Computed values

W3Fe5 in P4/mmm | DFT-PBEsol | bulk modulus 263 GPa
Ti2NbCu6 in P6/mmm | PET-MAD-S 1.6 (machine-learned potential) | bulk modulus 132 GPa
Pd2AgSn2 in P-3m1 | PET-OMat-S (machine-learned potential) | bulk modulus 92 GPa
LiScNiGe in F-43m | rVV10 | bulk modulus 98 GPa
BeMn3Te4 in P3m1 | SevenNet-0 (machine-learned potential) (remark: not the ground state) | bulk modulus 43 GPa
W3Ta4Mo5 in Imm2 | hybrid DFT (HSE06) | bulk modulus 272 GPa
Cs2RbGaF6 in C2/m | DFT-PBEsol | bulk modulus 37 GPa
AgCuCl6 in P312 | DFT-PBEsol | bulk modulus 41 GPa
ordered Ba0.5Ca0.5ZnCd in P-3m1 | PET-OMat-S (machine-learned potential) | bulk modulus 31 GPa
Mo3Co in Cmmm | EAM (force field) (remark: doubtful: it relaxed to a cell whose proportions differ from the given one's by over 8%) | bulk modulus 202 GPa
ZrRu3B in Pm-3m | SevenNet-l3i5 (machine-learned potential) | bulk modulus 236 GPa
Ta2Nb3Ge in R-3m | MACE-MPA-0 (machine-learned potential) | bulk modulus 206 GPa
Ca2SiSe5 in Cm | SevenNet-l3i5 (machine-learned potential) | bulk modulus 16 GPa
GaAl5N5P in R3 | DFT-PBEsol | bulk modulus 166 GPa
ScRuNiGa in F-43m | DFT-PBEsol | bulk modulus 170 GPa
ordered Rb0.5K0.5ZnSb in P-3m1 | PET-OMAD-S (machine-learned potential) | bulk modulus 27 GPa
CoIn2 in I4/mcm | hybrid DFT (HSE06) (remark: doubtful) | bulk modulus 103 GPa
YSc3C2S2 in P3m1 | DFT-PBEsol | bulk modulus 128 GPa
AgCu2Bi in Pmmn | DFT-PBEsol | bulk modulus 87 GPa
RbZnCdBO3Cl2 in R3 | MACE-MPA-0 (machine-learned potential) | bulk modulus 30 GPa
LaPt4Pd in F-43m | hybrid DFT (HSE06) | bulk modulus 176 GPa
Ti2WAl5 in Pmmm | MACE-MPA-0 (machine-learned potential) | bulk modulus 142 GPa
YInOSe2 in P4/nmm | hybrid DFT (HSE06) | bulk modulus 77 GPa
LaRu2In2C in P4/mmm | DFT-PBEsol | bulk modulus 143 GPa